{"formula": "NiCo2Si6", "sg": "P-3m1", "xc": "rev-vdW-DF2", "D(E) averaged from about 0.2 eV below to about 0.2 eV above EF [states/eV per atom]": 0.236}
{"formula": "WGeSi", "sg": "I4mm", "case": "+2.25% (100) biaxial strain", "xc": "DFT-PBE", "D(E) averaged from about 0.2 eV below to about 0.2 eV above EF [states/eV per atom]": 0.231, "average band velocity magnitude at EF [10⁵ m/s]": 4.617}
{"formula": "Ca2Ag3Ga3", "sg": "Pm", "xc": "DFT (LDA)", "D(E) averaged from about 0.2 eV below to about 0.2 eV above EF [states/eV per atom]": 0.481}
{"formula": "NbSnTe4", "sg": "P2/m", "xc": "PBE+D3(BJ)", "D(E) averaged from about 0.2 eV below to about 0.2 eV above EF [states/eV per atom]": 0.467}
{"formula": "CoNi2Cu", "sg": "P2/m", "case": "-2.4% biaxial strain in the (010) plane", "xc": "DFT-PBEsol", "D(E) averaged from about 0.2 eV below to about 0.2 eV above EF [states/eV per atom]": 1.279, "average band velocity magnitude at EF [10⁵ m/s]": 2.410, "spin polarization ratio near the Fermi energy [%]": -72.34, "max. atomic spin moment ms [Bohr magnetons]": 1.683, "ΔE vs. the undeformed cell [meV/atom]": 18.30}
{"formula": "AcH2", "sg": "Fm-3m", "xc": "DFT (r2SCAN)", "D(E) averaged from about 0.2 eV below to about 0.2 eV above EF [states/eV per atom]": 0.288, "average band velocity magnitude at EF [10⁵ m/s]": 5.969}
{"formula": "In3Pb", "sg": "Cmmm", "case": "keeping the In3Ga lattice", "xc": "optB86b-vdW", "D(E) averaged from about 0.2 eV below to about 0.2 eV above EF [states/eV per atom]": 0.438, "average band velocity magnitude at EF [10⁵ m/s]": 10.95}
{"formula": "CdZnSi", "sg": "P-6m2", "case": "at 12 GPa", "xc": "PBE+D3(BJ)", "D(E) averaged from about 0.2 eV below to about 0.2 eV above EF [states/eV per atom]": 0.326}
{"formula": "La8Te", "sg": "P-62m", "case": "+4.5% shear strain between [11-20] and [1-100]", "xc": "DFT-PBE", "D(E) averaged from about 0.2 eV below to about 0.2 eV above EF [states/eV per atom]": 1.486}
{"formula": "CeTe3", "case": "free-standing 2D crystal, +1% equibiaxial in-plane strain", "xc": "DFT (LDA)", "remark": "doubtful", "D(E) averaged from about 0.2 eV below to about 0.2 eV above EF [states/eV per atom]": 1.602, "spin polarization ratio near the Fermi energy [%]": 79.16}
{"formula": "NbP", "sg": "Fm-3m", "xc": "revPBE", "D(E) averaged from about 0.2 eV below to about 0.2 eV above EF [states/eV per atom]": 0.768, "ΔE relative to I41md [meV/atom]": 394.6}
{"formula": "AgAu2Sn", "sg": "F-43m", "case": "keeping the AgCu2Sn lattice", "xc": "DFT-PBE", "D(E) averaged from about 0.2 eV below to about 0.2 eV above EF [states/eV per atom]": 0.222, "average band velocity magnitude at EF [10⁵ m/s]": 11.01}
{"formula": "Ba3WSe6", "sg": "Fm-3m", "xc": "DFT-PBE", "remark": "doubtful", "D(E) averaged from about 0.2 eV below to about 0.2 eV above EF [states/eV per atom]": 0.435}
{"formula": "CoCuAl2", "sg": "P4mm", "xc": "DFT (LDA)", "D(E) averaged from about 0.2 eV below to about 0.2 eV above EF [states/eV per atom]": 0.509, "average band velocity magnitude at EF [10⁵ m/s]": 3.846, "spin polarization ratio near the Fermi energy [%]": -9.03, "max. atomic spin moment ms [Bohr magnetons]": 0.518}
{"formula": "HfWCN", "sg": "R3m", "case": "at 15 GPa", "xc": "DFT-PBEsol", "D(E) averaged from about 0.2 eV below to about 0.2 eV above EF [states/eV per atom]": 0.295, "average band velocity magnitude at EF [10⁵ m/s]": 6.805}
{"formula": "Ga2Al3N4As", "sg": "R3m", "xc": "DFT-PBEsol", "D(E) averaged from about 0.2 eV below to about 0.2 eV above EF [states/eV per atom]": 0.140}
{"formula": "ZrPtNi2Si4", "sg": "Pm", "case": "+1.5% shear, axes [010] and [001]", "xc": "DFT (r2SCAN)", "D(E) averaged from about 0.2 eV below to about 0.2 eV above EF [states/eV per atom]": 0.371, "ΔE vs. the undeformed cell [meV/atom]": 0.654, "shear stress [GPa]": 0.948}
{"formula": "HgMnSSe", "sg": "P3m1", "xc": "WC", "remark": "not the ground state; doubtful", "D(E) averaged from about 0.2 eV below to about 0.2 eV above EF [states/eV per atom]": 0.034, "spin polarization ratio near the Fermi energy [%]": 50.47}
{"formula": "Si4Ge3C", "sg": "P-43m", "case": "+1% [111] uniaxial strain", "xc": "SCAN", "D(E) averaged from about 0.2 eV below to about 0.2 eV above EF [states/eV per atom]": 0.041}
{"formula": "MgAgAs-type HoAuSn", "case": "(001) biaxial strain, ε∥ = +3%, ε⊥ = 0", "xc": "DFT-PBEsol", "D(E) averaged from about 0.2 eV below to about 0.2 eV above EF [states/eV per atom]": 1.959, "average band velocity magnitude at EF [10⁵ m/s]": 0.998, "spin polarization ratio near the Fermi energy [%]": -84.73, "max. atomic spin moment ms [Bohr magnetons]": 3.550, "ΔE vs. the undeformed cell [meV/atom]": 20.37, "⟨σ∥⟩ (tension positive) [GPa]": 4.562}
{"formula": "CuTlO2", "sg": "R-3m", "case": "on the lattice of NaTlO2", "xc": "DFT-PBE", "remark": "doubtful", "D(E) averaged from about 0.2 eV below to about 0.2 eV above EF [states/eV per atom]": 0.527}
{"formula": "Ni3Sb", "sg": "P63/mmc", "case": "+1.5% (0001) biaxial strain", "xc": "PBEsol+SOC", "D(E) averaged from about 0.2 eV below to about 0.2 eV above EF [states/eV per atom]": 0.831}
{"formula": "ordered NiGe0.5Si0.5", "sg": "Pmn21", "case": "+2% (001) biaxial strain", "xc": "DFT-PBEsol", "D(E) averaged from about 0.2 eV below to about 0.2 eV above EF [states/eV per atom]": 0.268, "⟨σ∥⟩ (tension positive) [GPa]": 4.945}
{"formula": "NiCu3", "sg": "Fm-3m", "xc": "DFT (r2SCAN)", "D(E) averaged from about 0.2 eV below to about 0.2 eV above EF [states/eV per atom]": 0.391, "average band velocity magnitude at EF [10⁵ m/s]": 6.066}